Computed values

Task: estimate the PET-MAD result for LiBO2 (space group I-42d, tetragonal) (temperature: 1600).
Answer: difference between the largest and the smallest expansion along the cell's axes, from 300 K to 1600 K, in dynamics under a universal potential 21.3 10⁻⁶/K